DFT results

Ag12 Cd11 Eu1 Ga12 Te36 (No. 8) | r2SCAN+rVV10 | average volume per atom: 32 A^3/atom
Co3 Ni2 Pt1 (No. 5) | r2SCAN meta-GGA | average volume per atom: 12 A^3/atom